First-principles data

Compound; Space group; System; Method; Surface energy [J/m^2]
YRhAl₄Ge₂; R3̄m; (112̄0) surface, film thickness 6.1 Å; PBEsol; 1.39